DFT results

ordered In0.75Al0.25As (space group P-43m, no. 215), iodine substitutional on arsenic, ordered phase of the alloy; r2SCAN+rVV10 with HSE06 band edges + a hydrogenic model with r2SCAN's band mass (remark: spin-orbit coupling matters here, and is left out); ε(+1/+2) − Ev 1.01 eV; Ec − ε(+1/+2) 0.02 eV; ε(0/+1) − Ev 1.03 eV; Ec − ε(0/+1) 0.00 eV
4H-carborundum (space group P6_3mc, no. 186), gallium–gallium complex (Ga(Si)–Ga(Si)), minimum-energy configuration at every charge state; DD-r2SCAN (remark: the spin is unsure; not checked against measurements); ε(−1/0) − Ev 0.47 eV; ∂(ε(0/-1) − E_VBM)/∂P 3 meV/GPa; pressure coefficient of the (0/-1) transition level relative to the conduction band, as depth below the CBM 0 meV/GPa
ordered In0.5Al0.5P (space group P-4m2, no. 115), nickel substitutional on indium; r2SCAN with HSE06 band edges (remark: not converged with the cell's size; less sure for a partly filled d or f shell; a charge may not be stable; this method missed its lab check); ε(0/+1) − Ev 0.05 eV; Ec − ε(0/+1) 2.21 eV
argutite (germanium oxide), copper in an interstitial position; HSE06 + a hydrogenic model with r2SCAN's band mass (remark: a lower state may be missing; less sure for a partly filled d or f shell; the host's gap may be too narrow; this method missed its lab check); ε(0/+1) − Ev 3.75 eV; Ec − ε(0/+1) 0.02 eV
gallium(III) nitride, fluorine–scandium complex (F(i)–Sc(Ga)), spin magnetic moments of 1 and 0 μB in charge states 0 and -1, respectively; r²SCAN (remark: one charge is never the lowest (negative U); this method missed its lab check); ε(−1/0) − Ev 0.02 eV; Ec − ε(−1/0) 2.35 eV
Rh atom dissolved interstitially in amorphous GeSe, ensemble mean over amorphous models, lowest-energy site in each; DD-PBE0 on r2SCAN geometries (remark: not checked against measurements; a learned potential made the glass); ε(+1/+3) − Ev 0.27 eV; ε(0/+1) − Ev 0.69 eV
corundum (aluminium oxide), vacancy–carbon complex (V(O)–C(Al)), spin magnetic moments of 2 and 1 μB in charge states -1 and -2, respectively; DD-r2SCAN (remark: the same atoms are lower as another defect; it has rearranged away from the named sites); ε(−2/−1) − Ev 5.79 eV; Ec − ε(−2/−1) 4.36 eV
rhombohedral bismuth(III) telluride, hydrogen substitutional on tellurium, site 6c, coordination 3 Bi + 2 Te, d_mean = 3.36 Å; r2SCAN+rVV10 with HSE06 band edges (remark: a charge may not be stable; spin-orbit coupling matters here, and is left out; this method missed its lab check); ε(−3/+1) − Ev 0.58 eV; Ec − ε(−3/+1) 0.26 eV
ordered GeSe0.25S0.75 (space group P-1, no. 2), vanadium substitutional on germanium, ordered compound, not a random alloy, Wyckoff site 2i, 3 × S at d_avg = 2.44 Å; r2SCAN+rVV10 with HSE06 band edges (remark: less sure for a partly filled d or f shell; a charge may not be stable; this method missed its lab check); ε(0/+1) − Ev 0.06 eV; Ec − ε(0/+1) 1.56 eV
β-Si3N4 (space group P63/m), C on N's site next to interstitial H, on the N site with 3 Si neighbours at a mean 1.74 Å, net spin 1 μB at charge -1 and 0 μB at charge -2, in a metastable form at charge -2; r²SCAN (remark: one charge is never the lowest (negative U); the pair isn't bound at some charges; this method missed its lab check); ε(−2/−1) − Ev 4.77 eV; Ec − ε(−2/−1) 0.21 eV
hafnium dioxide (space group Pca2_1, no. 29), nitrogen substitutional on oxygen, on O bonded to 3 Hf at 2.10 Å on average, magnetization 0 μB per cell at charge +1 and 1 μB per cell at charge 0; HSE; ε(0/+1) − Ev 1.79 eV; Ec − ε(0/+1) 4.30 eV
ordered Hf0.5Zr0.5O2 (space group P-1, no. 2), lithium substitutional on hafnium, ordered phase of the alloy; HSE (remark: a charge may not be stable; the host's gap may be too narrow); ε(0/+1) − Ev 1.55 eV; Ec − ε(0/+1) 3.90 eV; ε(−1/0) − Ev 1.60 eV; Ec − ε(−1/0) 3.85 eV